Simulation summary

compound & space group & method & atomic volume [Å^3/atom] \\
\hline
rhombohedral In$_{2}$CaAs$_{2}$ & R$\bar{3}$m & GGA-PBEsol & 26.4 \\